Calculated properties

tetragonal Al₂O₄Zn (space group No. 139) by PBEsol => electronic density of states near the Fermi level (within about 0.2 eV) 0.089 states/eV per atom
trigonal CGeSi₂ (space group No. 156), at 12 GPa by PBE => electronic density of states near the Fermi level (within about 0.2 eV) 0.197 states/eV per atom
tetragonal Ge₂PbV (space group No. 123) by optB86b-vdW => electronic density of states near the Fermi level (within about 0.2 eV) 0.547 states/eV per atom, average v_F 4.300 10⁵ m/s, near-E_F spin polarization 3.50 %, maximum local spin moment 1.549 μ_B
cubic HgLa (space group No. 221), on the lattice of LaZn by r2SCAN => electronic density of states near the Fermi level (within about 0.2 eV) 1.235 states/eV per atom, average v_F 3.923 10⁵ m/s
trigonal P₂SiSr (space group No. 156) by LDA (remark: doubtful) => electronic density of states near the Fermi level (within about 0.2 eV) 0.271 states/eV per atom
trigonal CTa₂ (space group No. 164), on the lattice of CV2 by PW91 => electronic density of states near the Fermi level (within about 0.2 eV) 0.375 states/eV per atom, average v_F 5.112 10⁵ m/s
orthorhombic OTaTe (space group No. 31), at 5 GPa by WC => electronic density of states near the Fermi level (within about 0.2 eV) 0.579 states/eV per atom
WAlN2 (space group P3m1) by PBE => electronic density of states near the Fermi level (within about 0.2 eV) 0.684 states/eV per atom, average v_F 2.368 10⁵ m/s, Voigt–Reuss–Hill shear modulus 103.7 GPa, Young's modulus (Voigt–Reuss–Hill average) 272.0 GPa, c11 374.4 GPa, c12 150.0 GPa
orthorhombic Au₃Ga₃Sn₂ (space group No. 25) by PBEsol => electronic density of states near the Fermi level (within about 0.2 eV) 0.473 states/eV per atom
tetragonal Co₄Fe₅Mn (space group No. 123) by PBEsol => electronic density of states near the Fermi level (within about 0.2 eV) 0.808 states/eV per atom, near-E_F spin polarization -5.55 %, maximum local spin moment 2.818 μ_B
dhcp Cu by LDA => electronic density of states near the Fermi level (within about 0.2 eV) 0.290 states/eV per atom
hexagonal N₂NbTa (space group No. 187) by PBEsol => electronic density of states near the Fermi level (within about 0.2 eV) 0.083 states/eV per atom
ZnGeSb2 (space group R3m) by PBEsol => electronic density of states near the Fermi level (within about 0.2 eV) 0.227 states/eV per atom, average v_F 4.993 10⁵ m/s
hexagonal N₂NbTi (space group No. 187), on the lattice of HfNbN2 by PBE => electronic density of states near the Fermi level (within about 0.2 eV) 0.533 states/eV per atom, average v_F 3.171 10⁵ m/s
hexagonal NbS₄W (space group No. 187), +1% biaxial strain in the (0001) plane by PBE => electronic density of states near the Fermi level (within about 0.2 eV) 0.427 states/eV per atom
orthorhombic Bi₃In₄Sb (space group No. 38) by PBE => electronic density of states near the Fermi level (within about 0.2 eV) 0.284 states/eV per atom
tetragonal Cs₂Mg₅Sn₃ (space group No. 139) by LDA (remark: doubtful) => electronic density of states near the Fermi level (within about 0.2 eV) 0.208 states/eV per atom
trigonal Mo₃N₄V (space group No. 164) by r2SCAN => electronic density of states near the Fermi level (within about 0.2 eV) 0.398 states/eV per atom
orthorhombic Co₃Fe (space group No. 25), -1% biaxial strain in the (001) plane by PBEsol => electronic density of states near the Fermi level (within about 0.2 eV) 1.177 states/eV per atom, average v_F 2.162 10⁵ m/s, near-E_F spin polarization -33.20 %, maximum local spin moment 2.269 μ_B, E(ε) − E(0) 2.572 meV/atom, mean in-plane stress (negative in compression) -3.519 GPa
monoclinic As₄CsFe₄Rb (space group No. 12), no spin by PBE => electronic density of states near the Fermi level (within about 0.2 eV) 1.088 states/eV per atom
orthorhombic Al₇Ni (space group No. 65) by WC (remark: doubtful: the k-mesh, or the interpolation on it, may be too coarse) => electronic density of states near the Fermi level (within about 0.2 eV) 0.387 states/eV per atom
WP (space group Fm-3m), at 2.5 GPa by LDA (VWN) => electronic density of states near the Fermi level (within about 0.2 eV) 1.063 states/eV per atom
W7Nb (space group P-4m2), +1.6% uniaxial strain along [100] by LAK (remark: doubtful) => electronic density of states near the Fermi level (within about 0.2 eV) 0.462 states/eV per atom
MnPTe3 (space group C2/m), -3% biaxial strain in the (001) plane by rev-vdW-DF2 => electronic density of states near the Fermi level (within about 0.2 eV) 0.469 states/eV per atom, maximum local spin moment 2.285 μ_B, E(ε) − E(0) 11.39 meV/atom, mean in-plane stress (negative in compression) -2.393 GPa
trigonal AlCInO (space group No. 156), +2.4% biaxial strain in the (0001) plane, other dimensions held by WC (remark: doubtful: the average over energy may be far from the value at the Fermi level itself, and can even change the other way) => electronic density of states near the Fermi level (within about 0.2 eV) 0.147 states/eV per atom
tetragonal HgSb₃ (space group No. 139) by PBE (remark: doubtful) => electronic density of states near the Fermi level (within about 0.2 eV) 0.547 states/eV per atom
tetragonal Co₂FePd (space group No. 123) by LDA => electronic density of states near the Fermi level (within about 0.2 eV) 0.936 states/eV per atom, average v_F 3.367 10⁵ m/s, near-E_F spin polarization -64.24 %, maximum local spin moment 2.742 μ_B
VNbS4, sheet, +1% uniaxial strain along a shortest lattice vector by LDA => electronic density of states near the Fermi level (within about 0.2 eV) 0.916 states/eV per atom, maximum local spin moment 0.000 μ_B
tetragonal CoFeNi₆ (space group No. 123) by PW91 => electronic density of states near the Fermi level (within about 0.2 eV) 1.264 states/eV per atom, near-E_F spin polarization -75.54 %, maximum local spin moment 2.816 μ_B
tetragonal O₆ReW (space group No. 123) by LDA => electronic density of states near the Fermi level (within about 0.2 eV) 0.168 states/eV per atom
W (space group Fm-3m) by revTPSS => electronic density of states near the Fermi level (within about 0.2 eV) 1.258 states/eV per atom, average v_F 4.842 10⁵ m/s
cubic Pd (space group No. 225) by LDA => electronic density of states near the Fermi level (within about 0.2 eV) 2.058 states/eV per atom, average v_F 3.113 10⁵ m/s, Voigt–Reuss–Hill shear modulus 57.30 GPa, Young's modulus (Voigt–Reuss–Hill average) 158.6 GPa, c11 271.7 GPa, c12 206.1 GPa [experimental value: shear modulus = 50 GPa (fcc, 298 K, annealed), Young's modulus = 115 GPa (fcc, 293 K, static), C11 = 227.1 GPa (fcc, 298 K), C12 = 176 GPa (fcc, 298 K)]